When ScHf2Co3 [P-3m1] is calculated with r2SCAN, the μ_Sc is -0.25 μ_B.
We ran r2SCAN on Sc6CrS8 [I4/mmm, #139] and found that its μ_Cr is 3.35 μ_B.
When K3Mn2USe6 [C2/m, #12] is calculated with r2SCAN+rVV10, the μ_Mn is 4.44 μ_B and the μ_U is 1.53 μ_B.
We ran r2SCAN on Cs2K3PuO6 [C2/m, #12] and found that its μ_Pu is 1.20 μ_B.
When LiCe(BH4)3Cl [I-43m, #217] is calculated with r2SCAN, the μ_Ce is 0.92 μ_B.
When CoIr6Pt [C2/m, #12] is calculated with r2SCAN, the μ_Co is 2.03 μ_B.
We ran r2SCAN on NiPd8Pt2 [C2/m] and found that its μ_Ni is 1.29 μ_B and its μ_Pt is 0.33 μ_B.
In experiments on FeTa2O6 (P42/mnm), the ordered moment is 4.08 μB (for Fe). We ran r2SCAN+U on FeTa2O6 [Pbcn, #60] and found that its μ_Fe is 3.45 μ_B.
We ran r2SCAN on Ba2Cu3O4Br2 [I4/mmm, #139] and found that its μ_O is 0.08 μ_B.
When VMn6Ge [P4/mmm, #123] is calculated with r2SCAN, the μ_V is -2.13 μ_B and the μ_Ge is -0.14 μ_B.
When W2Fe21P6 [Fm-3m, #225] is calculated with r2SCAN, the μ_W is -0.45 μ_B and the μ_P is -0.09 μ_B.
We ran r2SCAN on Zr4VGa3 [I4/mcm] and found that its μ_Zr is 0.30 μ_B.
We ran r2SCAN on FeCoAlSi [Pmmm, #47] and found that its μ_Fe is -0.19 μ_B and its μ_Co is 0.40 μ_B.
We ran r2SCAN+U on NaU(SO4)2·H2O [P3_221, #154] and found that its μ_U is 2.59 μ_B.
We ran r2SCAN on VMn3Rh4 [Pmmm, #47] and found that its μ_V is 0.19 μ_B.
We ran r2SCAN+rVV10 on C22H18CuLu2N2O18 [P-1] and found that its μ_N is 0.05 μ_B and its μ_Cu is 0.67 μ_B.
We ran r2SCAN on MnPdAuAl [F-43m, #216] and found that its μ_Mn is 4.11 μ_B, its μ_Pd is 0.11 μ_B, its μ_Au is 0.06 μ_B and its μ_Al is -0.04 μ_B.
We ran r2SCAN on Ba4AgIn [C2/c, #15] and found that its μ_Ag is -0.06 μ_B and its μ_In is 0.04 μ_B.
When RbTl2CuCl5 [I4/mcm, #140] is calculated with r2SCAN+rVV10, the μ_Tl is 0.05 μ_B and the μ_Cu is 0.45 μ_B.
When Mo3S3I [R-3, #148] is calculated with r2SCAN, the μ_Mo is 0.13 μ_B and the μ_S is 0.04 μ_B.
When Mn4Cr3Se8 [R-3m, #166] is calculated with r2SCAN, the μ_Cr is 3.22 μ_B.
We ran r2SCAN+U on MnAlO4 [I4_1md, #109] and found that its μ_Mn is 2.52 μ_B.
When Na3Cr2SbTe6 [C2/m, #12] is calculated with r2SCAN+rVV10, the μ_Cr is 3.22 μ_B and the μ_Sb is 0.04 μ_B.
We ran r2SCAN+rVV10 on Tl2Y2PaS6 [C2/m, #12] and found that its μ_Pa is 0.90 μ_B.